formula, space group, case, theory, density of states within about 0.2 eV of the Fermi energy [states/eV per atom]
cubic W-Pt-Al compound W6PtAl, No. 200, on the lattice of Nb6PtAl, optPBE-vdW, 0.523